Ni2 Si1 in No. 139 | mBEEF | density of states within about 0.4 eV of the Fermi level 0.501 states/eV per atom
As2 Mn1 Ni1 Sr1 in No. 119, chromium on the manganese site (Cr(Mn)), 1/5 substitution | DFT-PBEsol | density of states within about 0.4 eV of the Fermi level 0.687 states/eV per atom | spin polarisation near the Fermi level 19.52 % | net spin moment of the cell 13.48 μB | largest spin moment on one atom 2.839 μB
L10 AuCu in No. 123, tin on the gold site (Sn(Au)), 1/16 substitution | DFT-PBEsol | density of states within about 0.4 eV of the Fermi level 0.292 states/eV per atom
Zr4CuN2 in P21/m, W substituting for Zr (16-fold site), 1 in 16 | DFT-PBEsol | density of states within about 0.4 eV of the Fermi level 0.459 states/eV per atom